Simulation summary

Compound  Symmetry  System  Functional  Remark  Result
MgHfO3  R-3  neutral Mg-on-Hf antisite, 70-atom cell, from the pure elements  r²SCAN+D3(BJ)-ATM  -  defect formation energy 8.16 eV
Ti₃Nb₂C₄  C2/m, monoclinic  (001) slab, film 19.6 angstroms in thickness  N12  doubtful: it includes the strain energy of another functional's geometry  surface energy 2.63 J/m2
PdNi2B  Cmcm  (001) surface, 13.3 Å film  HSE06 hybrid DFT  -  density of states within about 0.2 eV of the Fermi level 0.361 states/eV per atom
Ba₆Au₂Al  Fmmm, orthorhombic  neutral Au self-interstitial, supercell size: 27 atoms, reference: pure elements  HSE06 hybrid DFT  doubtful: it includes the strain energy of another functional's geometry  defect formation energy -0.90 eV
TiNiSi₂  P4/nmm, tetragonal  (100) slab, film 10.7 angstroms in thickness  DFT-LDA  -  density of states within about 0.2 eV of the Fermi level 0.740 states/eV per atom
MgCdHgS₃  Imm2, orthorhombic  -  DFT (PBEsol)  -  hole mass (harmonic mean over directions) 0.328 m_e; shear modulus (Hill average) 16.99 GPa; Young's modulus (Hill average) 46.53 GPa; Poisson's ratio (Hill average) 0.369; longitudinal speed of sound in a polycrystal 4.065 km/s
MgTi₂O₄  I4₁/amd, tetragonal  Pb-on-Ti substitution, 1/8 substitution  optPBE-vdW  -  density of states within about 0.4 eV of the Fermi level 0.531 states/eV per atom; spin polarisation near the Fermi level 1.06 %; net spin moment of the cell 2.546 μB; largest spin moment on one atom 0.507 μB
SrPd₂Al  P6₃/mmc, hexagonal  (10-10) slab, film 7.5 angstroms in thickness  r2SCAN meta-GGA  -  density of states within about 0.2 eV of the Fermi level 0.454 states/eV per atom
MgZn₃Te₄  P3m1, trigonal  (11-20) slab, film 8.7 angstroms in thickness  DFT-LDA  doubtful: it includes the strain energy of another functional's geometry  surface energy 0.38 J/m2
MgCd₂Zn₃Te₆  Pmm2, orthorhombic  neutral Zn vacancy (site 3 of 3), 24-atom supercell  HSE06 hybrid DFT  doubtful: the moment doesn't fit the electron count, so bands are partly filled on this k-mesh  calculated widest gap near the Fermi level 1.562 eV; calculated gap between filled and empty levels 0.000 eV; net spin moment of the cell 1.25 μB; largest spin moment on one atom 0.246 μB
RhPt2Al3  P4/mmm  (110) surface, 10.3 Å film  PET-OMAD-S (machine-learned potential)  -  surface energy 1.47 J/m2
Al₄SeS₃Cl₄  P3m1, trigonal  -  PET-MAD-S 1.6+D3(BJ) (machine-learned potential)  -  volume 23.7 Å³/atom